Calculations on In4SOTe4 [Imm2] with BEEF-vdW (remark: doubtful: it includes the strain energy of another functional's geometry) yield an excess enthalpy over a mechanical mixture of I41md In2STe2 and I41md In2OTe2 of 1.399 meV per atom.